Calculated properties

We ran ωB97M-V//r2SCAN+rVV10 on the reaction Ni* + F* + HNMe2(g) → Ni(NMe2)* + HF(g) at a top Ni atom (originally bonded to 5 F) on NiF₂ surface with (110) orientation (surface unit cell of 1.20 nm²) (remark: not checked against measurements) and found that its reaction energy ΔE for taking up the ligand is 1.39 eV.

We ran RPBE//r2SCAN+rVV10 on the reaction Hf* + NMe3(g) → Hf(NMe3)* at a top Hf atom (originally bonded to 6 F; already out on the surface, 6.3 Å from its lattice site) on fluorinated monoclinic HfO₂(1̄11) surface at a F coverage of 18.3 nm⁻² (for a reconstructed variant of the surface, lateral cell area 1.31 nm²) (remark: not checked against measurements; the surface has many rebuilt forms, and lower ones may exist; the surface is metastable, as it has a lower form) and found that its reaction energy ΔE for taking up the ligand is -0.32 eV.

We ran r2SCAN+rVV10 on the reaction Zr* + DME(g) → Zr(DME)* (DME = 1,2-dimethoxyethane) at a top Zr atom (originally bonded to 6 F) on (100) face of β-ZrF₄ (surface unit cell of 1.54 nm²) (remark: not checked against measurements) and found that its reaction energy ΔE for taking up the ligand is -1.85 eV.

When the reaction Cd(acac)* + F* + Sn(acac)2(g) → Cd(acac)2* + SnF(acac)(g) at a top Cd atom (originally bonded to 7 F) on CdF2(111) (1.50 nm² cell) is calculated with rev-vdW-DF2//r2SCAN+rVV10 (remark: not checked against measurements), the reaction energy ΔE for taking up the ligand is -0.05 eV.

We ran HSE06-D3(BJ)//r2SCAN+rVV10 on the reaction Al(OH)* + F* + H2O(g) → Al(OH)2* + HF(g) at the added Al atom (originally bonded to 5 F) on α-AlF₃ (011̄2) surface with one additional AlF₃ unit on it (surface unit cell of 1.92 nm²) (remark: not checked against measurements) and found that its reaction energy ΔE for taking up the ligand is 0.07 eV.

We ran HSE06-D3(BJ)//r2SCAN+rVV10 on the reaction Ga* + F* + HCOOH(g) → Ga(HCOO)* + HF(g) at the added Ga atom (originally bonded to 6 F) on GaF₃(011̄2) with an extra GaF₃ formula unit (surface unit cell of 2.01 nm²) (remark: not checked against measurements; a state may be metastable) and found that its reaction energy ΔE for taking up the ligand is -0.65 eV.

We ran HSE06-D3(BJ)//r2SCAN+rVV10 on the reaction Sc(tfac)* + F* + Htfac(g) → Sc(tfac)2* + HF(g) (tfac = trifluoroacetylacetonate) at a top Sc atom (originally bonded to 5 F) on (100) ScF₃ at the fivefold site (surface unit cell of 1.62 nm²) (remark: not checked against measurements; a state may be metastable; includes a rearrangement of the surface) and found that its reaction energy ΔE for taking up the ligand is 0.68 eV.